DFT results

crystal & case & functional & remark & result \\
\hline
bare RuAl(110) & ordered monolayer of the sulfonic acid C12H26O3S (R-SO3H → RSO3* + ½ H2, R = dodecyl) & optB88-vdW on rev-vdW-DF2 geometries & this kind of calculation missed its lab check; r2SCAN+rVV10's magnetism here may be an artefact & packing density with the lower energy per molecule (3.19 vs. 3.99) 3.19 molecules/nm² \\
InAs(110) clean surface & reaction AlMe3 → AlMe2* + Me* (dissociative adsorption), periodic surface cell, 1.57 nm² & r2SCAN+rVV10 & - & Al–As distance for the bond formed in the reaction, in the product 2.41 Å; C–In distance for the bond formed in the reaction, in the product 2.17 Å \\